Simulation summary

bare β-Ga2O3(010), surface Ga atom (bonded to 3 O, and to F of the adsorbate; 0.2 Å below the adsorbate-free surface's top heavy atom; one of 2 alike) beside reacted MoF6 (split into F4Mo (on Ga and O) and 2 × F (on Ga)), coverage 0.73 per nm² by PBEsol ΔSCF on r2SCAN+rVV10 geometries (remark: its lab check passed, but had no case like this; the surface is metastable, as it has a lower form; other products may be lower) => core-level Ga 2p3/2 binding-energy shift (relative to the substrate's own line) 0.27 eV